{"compound": "rhombohedral Lu4HfMo3O14", "space_group": "R-3", "method": "r²SCAN+U", "calculated bandgap [eV]": 1.39}
{"compound": "trigonal Pt2HfO6", "space_group": "P-31m", "method": "r2SCAN", "lattice contribution to the thermal conductivity along a at 300 K (Boltzmann transport, r2SCAN functional) [W/mK]": 35.24, "lattice thermal cond. κ_latt ∥ b (T = 300 K, r2SCAN, Boltzmann eq.) [W/mK]": 35.24, "κL along c at 300 K (r2SCAN-BTE) [W/mK]": 23.17, "cutoff MFP giving half of the total lattice thermal conductivity at 300 K by the BTE with the r2SCAN meta-GGA [nm]": 113.9, "average lattice thermal conductivity κL at 300 K without isotope scattering (Boltzmann transport equation, r2SCAN) [W/mK]": 31.53, "fractional four-phonon contribution to the inverse lifetime of heat-carrying phonons at 300 K from Boltzmann transport theory at the r2SCAN level [%]": 2.7}
{"compound": "ZrMo2N4", "space_group": "Cc", "system": "(001) surface", "method": "r2SCAN", "remark": "may be polar", "surface energy σ [J m⁻²]": 2.47}
{"compound": "InS", "space_group": "P-3m1", "method": "HSE06", "calculated bandgap [eV]": 1.54, "experimental value": "InS (orthorhombic, Pnnm): band gap 1.9 eV"}
{"compound": "tetragonal NaTh2Si6N11", "space_group": "P4bm", "system": "(110) slab", "method": "r2SCAN", "ionisation energy [eV]": 3.65}
{"compound": "cubic Pd6AuSb", "space_group": "Fm-3m", "method": "r2SCAN", "bulk modulus K [GPa]": 172}
{"compound": "PbSn3O8", "space_group": "P2/m", "method": "G₀W₀@r²SCAN (with r²SCAN's spin-orbit coupling added)", "calculated Eg^dir (G0W0+SOC) [eV]": 2.22, "calculated direct QP gap minus fundamental QP gap (G_0W_0, SOC included) [eV]": 0.00}
{"compound": "trigonal Bi2Mg6Al3SbTe6", "space_group": "P31m", "method": "HSE06", "calculated bandgap [eV]": 1.51}
{"compound": "monoclinic Ga2AlO4", "space_group": "C2/m", "system": "(20-1) slab", "method": "r2SCAN", "surface energy σ [J m⁻²]": 0.93}
{"compound": "trigonal TiNb2", "space_group": "P-3m1", "method": "r²SCAN+Gutzwiller", "quasiparticle mass renormalisation m*/m_DFT within the Gutzwiller approximation (GA)": 1.05, "T-linear electronic heat capacity coefficient per formula unit within the Gutzwiller approximation (GA) [mJ/(mol K²)]": 9.7, "RMS local magnetic moment along one axis on the most magnetic site (Gutzwiller approximation) [μ_B]": 1.70}
{"compound": "InGeP", "space_group": "Pmn21", "method": "r²SCAN+rVV10", "E_form [eV atom⁻¹]": -0.21}
{"compound": "monoclinic ZrSn3O8", "space_group": "P2", "method": "r2SCAN", "bulk modulus K [GPa]": 191}
{"compound": "Rh2O3(II)-type alumina", "method": "r2SCAN", "magnetization M [μB per atom]": 0.00}
{"compound": "monoclinic HgIn2Se3Br2", "space_group": "C2", "method": "r²SCAN+rVV10", "magnetization M [μB per atom]": 0.00}
{"compound": "triclinic SrCaCr(PO4)2", "space_group": "P-1", "method": "r²SCAN+U", "E_form [eV atom⁻¹]": -2.92}
{"compound": "tetragonal CoNiBe2", "space_group": "P4/mmm", "system": "(112) slab, treated as non-magnetic", "method": "r2SCAN", "work function φ [eV]": 4.61}